Computed values

Within r²SCAN+rVV10, C14H14O4 (P-1, #2) is found to have a mean net atomic charge of C from Bader analysis of 0.24 e, a mean net atomic charge of H from Bader analysis of 0.10 e and a mean net atomic charge of O from Bader analysis of -1.21 e.

Cu5Al2 (Cccm, #66) was studied in DFT (r2SCAN), where its average QTAIM atomic volume of Cu equals 14.4 Å³ and its average QTAIM atomic volume of Al equals 8.2 Å³.

CsLiMo3O10 (Pnma, #62) was studied in r²SCAN with spin–orbit coupling, where its spin splitting ΔEVB equals 0.00 meV, its valence-band spin-splitting coefficient α equals 0.00 eV Å, its SOC-induced conduction-band spin splitting equals 0.00 meV and its spin-splitting coefficient αCB equals 0.00 eV Å.

Within r²SCAN shifted to the HSE06 gap, TmY2N3 (P-3m1, #164) (remark: 4f levels left out) is found to have a computed energy difference ΔE (absorption onset minus band gap) of 0.50 eV, a threshold energy for direct absorption of 10 per micrometer of 1.67 eV, a direct absorption coefficient at 589 nm of 18 per μm and a maximum theoretical PV efficiency for a 0.5-micrometer-thick absorber (direct absorption only) of 18.8 %.

MoFeNi (C2/m, #12) was studied in DFT (r2SCAN), where its volume equals 12 Å³/atom.

Ce6PuMg2 (C2/m, #12) was studied in DFT (r2SCAN), where its plasma frequency equals 1.49 eV, its root-mean-square Fermi velocity equals 1.42 ×10⁵ m/s, its bulk resistivity × electron mean free path equals 36.9 ×10⁻¹⁶ Ω m², its plasma frequency along the direction where it is lowest equals 1.36 eV, its largest intraband plasma frequency equals 1.59 eV and its ρλ along the most favorable axis equals 30.6 ×10⁻¹⁶ Ω m².

Ag2BeSiSe4 (I-4, #82) was studied in DFT (r2SCAN), where its volume equals 22 Å³/atom.

TlAg2VCl6 (P1) was studied in r²SCAN+U+rVV10, where its energy above the hull (EAH) equals 50 meV/atom, its volumetric mass density equals 4.63 g/cm3 and its ΔHf (incl. SOC) equals -1.026 eV atom⁻¹.

Within DFT (r2SCAN), K2RhH2F8 (P21/c, #14) is found to have a conduction-band density-of-states effective mass of 17 m₀, a conduction band effective density of states Nc at 300 K of 1.8e+21 per cm³, a CB1–CB2 separation within the CBM spin channel of 0.00 eV, an energy offset to the CBM of the other spin channel of 1.90 eV, a hole effective mass of 36 m₀ and an effective hole mass for density of states calculations of 11 m₀.

Within DFT (r2SCAN), YAgGe2S6 (C2/c, #15) is found to have an E(VB) − E(VB−1) of 0.08 eV.

La3AlGe3 (Imm2, #44) was studied in DFT (r2SCAN), where its lanthanum 5d occupation number per atom equals 2.2, its La 5d-band center vs. EF (occupied states) equals -1.86 eV, its lanthanum 4f occupation number per atom equals 0.1, its La 4f-band center vs. EF (occupied states) equals -1.62 eV, its aluminum 3p occupation number per atom equals 2.0 and its Al 3p-band center vs. EF (occupied states) equals -3.16 eV.

Within DFT (r2SCAN), HfTaCo2H6 (Amm2, #38) is found to have a Ta NQCC (absolute value) of 280 MHz and a highest ν_NQR(Ta) of 59.6 MHz.

Li2AgRhF8 (Cmmm, #65) was studied in DFT (r2SCAN), where its magnetic moment equals 0.0 μ_B/atom.

Within DFT (r2SCAN), LaY14Zr (P4/mmm, #123) is found to have a shortest Y–Zr distance of 3.46 Å, a minimum Y–Y interatomic distance of 3.51 Å and a shortest La–Y distance of 3.56 Å.

Within DFT (r2SCAN), Ca2PdGe3 (P6/mmm, #191) is found to have a hyperbolic bandwidth of 0.00 eV and an average interband contribution to Im(ε) in the 800–2500 nm range of 14.

Within DFT (r2SCAN), Ca16Mg3Sn13 (Amm2, #38) is found to have a volume of 29 Å³/atom.